Simulation summary

* CH3C(ads) → CH2C(ads) + H(ads) on the Ru(10-15) surface: r2SCAN+rVV10//rev-vdW-DF2 (remark: not checked against measurements) reaction energy (each species adsorbed separately) -0.53 eV
* Mo(110), with half a layer of O in threefold hollows (2×1), reaction Ru(dmbd)(CO)3 → C9H9O3Ru* + H* (by C-H scission, on the surface's metal atoms; Ru(dmbd)(CO)3 = tricarbonyl(2,3-dimethylbutadiene)ruthenium), 1.12 nm² cell: optB88-vdW//r2SCAN+rVV10 (remark: not checked against measurements) reaction energy (from the separated reactants to the adsorbed products) -0.53 eV
* a-SiO2 (4.1 OH/nm²), reaction Ru(chd)(CO)3 → Ru(chd)(CO)2* + CO (Ru(chd)(CO)3 = tricarbonyl(1,3-cyclohexadiene)ruthenium) at a full inhibitor layer of butylphosphonic acid (bound by BuPO3H2 + OH* → PC4H10O3* + H2O; 3.4 per nm²), less one molecule per cell,, A = 1.45 nm² per cell: ωB97M-V//r2SCAN+rVV10 (remark: not checked against measurements; one patch of a glass that a learned potential made; the slab has a lower form) reaction energy (from the separated reactants to the adsorbed products) 0.65 eV, reaction energy (from the separated reactants to the separated products) 0.83 eV